Simulation summary

Compound, Case, Theory, Remark, Result
the reaction CHCHCC* → CHCC* + CH* on Ru(10-15), -, rev-vdW-DF2, -, TS bond distance of the cleaving C–C bond 2.48 angstrom; magnitude of the TS imaginary frequency with the slab atoms held fixed 203 cm⁻¹; q_Bader(ads) at the TS -1.20 e; E_ZPE(TS) − E_ZPE(IS) -0.10 eV
the reaction star-C4* → CCC* + C* on Al-terminated Al3Ta(110), star-C4: three bare carbon atoms around a fourth, rev-vdW-DF2, -, TS bond distance of the cleaving C–C bond 2.07 angstrom; magnitude of the TS imaginary frequency with the slab atoms held fixed 467 cm⁻¹; E_ZPE(TS) − E_ZPE(IS) -0.06 eV
breakdown of CCHCC already adsorbed on Al/Ir-terminated IrAl(110) into CHC* and C2*, -, rev-vdW-DF2, -, TS bond distance of the cleaving C–C bond 2.02 angstrom; magnitude of the TS imaginary frequency with the slab atoms held fixed 390 cm⁻¹; q_Bader(ads) at the TS -1.95 e; E_ZPE(TS) − E_ZPE(IS) -0.06 eV
reaction chain-C6* → CCCCC* + C* on Ni/Si-terminated NiSi(111), chain-C6: a chain of bare carbon atoms, rev-vdW-DF2, -, TS bond distance of the cleaving C–C bond 2.47 angstrom; magnitude of the TS imaginary frequency with the slab atoms held fixed 190 cm⁻¹; q_Bader(ads) at the TS -3.85 e; E_ZPE(TS) − E_ZPE(IS) -0.11 eV
CH2C* → CH2* + C* on Si-terminated IrSi(011) (b < a < c setting), -, rev-vdW-DF2, "the barrier may be too low, as DFT didn't follow the whole path", TS bond distance of the cleaving C–C bond 2.03 angstrom; magnitude of the TS imaginary frequency with the slab atoms held fixed 259 cm⁻¹; q_Bader(ads) at the TS -0.92 e; E_ZPE(TS) − E_ZPE(IS) -0.07 eV
the reaction CHC(C)O* → CCO* + CH* on Rh(211), -, rev-vdW-DF2, -, TS bond distance of the cleaving C–C bond 1.88 angstrom; magnitude of the TS imaginary frequency with the slab atoms held fixed 406 cm⁻¹; q_Bader(ads) at the TS -0.72 e; E_ZPE(TS) − E_ZPE(IS) -0.10 eV
the reaction CH3CH* → CH3* + CH* on Ir(111), -, rev-vdW-DF2, -, TS bond distance of the cleaving C–C bond 1.85 angstrom; magnitude of the TS imaginary frequency with the slab atoms held fixed 480 cm⁻¹; q_Bader(ads) at the TS -0.22 e; E_ZPE(TS) − E_ZPE(IS) -0.06 eV
the reaction CH3C(C)CH2* → CH2CC* + CH3* on Mo/N-terminated β-Mo2N(001), -, rev-vdW-DF2, -, TS bond distance of the cleaving C–C bond 2.06 angstrom; magnitude of the TS imaginary frequency with the slab atoms held fixed 394 cm⁻¹; q_Bader(ads) at the TS -1.29 e; E_ZPE(TS) − E_ZPE(IS) -0.10 eV
elementary step CHCHC* + * → CHC* + CH* on Al-terminated RuAl(100), -, rev-vdW-DF2, -, TS bond distance of the cleaving C–C bond 2.24 angstrom; magnitude of the TS imaginary frequency with the slab atoms held fixed 297 cm⁻¹; q_Bader(ads) at the TS -3.40 e; E_ZPE(TS) − E_ZPE(IS) -0.15 eV
the reaction CHCHCCHCHC* → CHCCHCHC* + CH* on Co(0001), -, rev-vdW-DF2, -, TS bond distance of the cleaving C–C bond 1.96 angstrom; magnitude of the TS imaginary frequency with the slab atoms held fixed 291 cm⁻¹; q_Bader(ads) at the TS -1.47 e; E_ZPE(TS) − E_ZPE(IS) -0.05 eV
CH2C(O)CHCCH* → CH2C(O)CHC* + CH* on Mo(110), -, rev-vdW-DF2, -, TS bond distance of the cleaving C–C bond 2.08 angstrom; magnitude of the TS imaginary frequency with the slab atoms held fixed 389 cm⁻¹; q_Bader(ads) at the TS -2.44 e; E_ZPE(TS) − E_ZPE(IS) -0.10 eV
the reaction cyclo[CCCHCHCHCH]* → CHCHCHCHCC* on Si-terminated tetragonal WSi2(112), -, rev-vdW-DF2, the surface itself rearranges, TS bond distance of the cleaving C–C bond 2.20 angstrom; magnitude of the TS imaginary frequency with the slab atoms held fixed 293 cm⁻¹; q_Bader(ads) at the TS -2.53 e; E_ZPE(TS) − E_ZPE(IS) -0.12 eV
CH2CCHC* decomposition to CH2C* + CHC* on an Si-terminated PtSi(011) slab with axes labelled so that b < a < c, -, rev-vdW-DF2, -, TS bond distance of the cleaving C–C bond 2.40 angstrom; magnitude of the TS imaginary frequency with the slab atoms held fixed 329 cm⁻¹; q_Bader(ads) at the TS -1.49 e; E_ZPE(TS) − E_ZPE(IS) -0.14 eV
CH2C(CH)O* → CH2CO* + CH* on Ni(111), -, rev-vdW-DF2, -, TS bond distance of the cleaving C–C bond 1.92 angstrom; magnitude of the TS imaginary frequency with the slab atoms held fixed 387 cm⁻¹; q_Bader(ads) at the TS -0.90 e; E_ZPE(TS) − E_ZPE(IS) -0.06 eV
CH3CH* decomposition to CH3* + CH* on an Ni-terminated δ-Ni2Si(100) slab with axes labelled so that b < a < c, -, rev-vdW-DF2, -, TS bond distance of the cleaving C–C bond 2.07 angstrom; magnitude of the TS imaginary frequency with the slab atoms held fixed 350 cm⁻¹; q_Bader(ads) at the TS -0.96 e; E_ZPE(TS) − E_ZPE(IS) -0.08 eV
reaction cyclo[CCH2CHCHCHCHCHCH]* → CH2CCHCHCHCHCHCH* on Al-terminated θ-CuAl2(001), -, rev-vdW-DF2, -, TS bond distance of the cleaving C–C bond 2.05 angstrom; magnitude of the TS imaginary frequency with the slab atoms held fixed 390 cm⁻¹; q_Bader(ads) at the TS -3.02 e; E_ZPE(TS) − E_ZPE(IS) -0.07 eV
the reaction CH3C(CH2)N* → CH3CN* + CH2* on Cu(111), -, rev-vdW-DF2, -, TS bond distance of the cleaving C–C bond 2.40 angstrom; magnitude of the TS imaginary frequency with the slab atoms held fixed 112 cm⁻¹; q_Bader(ads) at the TS -0.84 e; E_ZPE(TS) − E_ZPE(IS) -0.13 eV
CCN* → CN* + C* on Si-terminated CoSi2(111), -, rev-vdW-DF2, -, TS bond distance of the cleaving C–C bond 2.41 angstrom; magnitude of the TS imaginary frequency with the slab atoms held fixed 253 cm⁻¹; q_Bader(ads) at the TS -3.18 e; E_ZPE(TS) − E_ZPE(IS) -0.06 eV
the reaction cyclo[CCCHCHCH]* → CCHCHCHC* on Al-terminated γ-TiAl(110), -, rev-vdW-DF2, -, TS bond distance of the cleaving C–C bond 2.02 angstrom; magnitude of the TS imaginary frequency with the slab atoms held fixed 396 cm⁻¹; q_Bader(ads) at the TS -2.65 e; E_ZPE(TS) − E_ZPE(IS) -0.05 eV
elementary step CH2C(CH2)N* + * → CH2CN* + CH2* on Si-terminated NiSi2(111), -, rev-vdW-DF2, -, TS bond distance of the cleaving C–C bond 2.23 angstrom; magnitude of the TS imaginary frequency with the slab atoms held fixed 330 cm⁻¹; q_Bader(ads) at the TS -1.84 e; E_ZPE(TS) − E_ZPE(IS) -0.10 eV
CHC(CH)CH* dissociation to CHCCH* and CH* on the silicon-terminated hexagonal MoSi2(10-11) surface, -, rev-vdW-DF2, the surface itself rearranges, TS bond distance of the cleaving C–C bond 2.13 angstrom; magnitude of the TS imaginary frequency with the slab atoms held fixed 375 cm⁻¹; q_Bader(ads) at the TS -3.02 e; E_ZPE(TS) − E_ZPE(IS) -0.12 eV
"surface dissociation step C2H2(ad) → 2 CH(ad) on NiAl(110), Al/Ni termination", -, rev-vdW-DF2, -, TS bond distance of the cleaving C–C bond 2.20 angstrom; magnitude of the TS imaginary frequency with the slab atoms held fixed 157 cm⁻¹; q_Bader(ads) at the TS -2.32 e; E_ZPE(TS) − E_ZPE(IS) -0.09 eV
C6* chain scission to CCCCC* and C* over Si-terminated NbSi2(10-12), chain-C6: a chain of bare carbon atoms, rev-vdW-DF2, the surface itself rearranges, TS bond distance of the cleaving C–C bond 1.93 angstrom; magnitude of the TS imaginary frequency with the slab atoms held fixed 418 cm⁻¹; q_Bader(ads) at the TS -5.50 e; E_ZPE(TS) − E_ZPE(IS) -0.09 eV
C2H6* → 2 CH3* on Al-terminated Al3Ti(110), -, rev-vdW-DF2, -, TS bond distance of the cleaving C–C bond 2.22 angstrom; magnitude of the TS imaginary frequency with the slab atoms held fixed 582 cm⁻¹; q_Bader(ads) at the TS -0.49 e; E_ZPE(TS) − E_ZPE(IS) -0.14 eV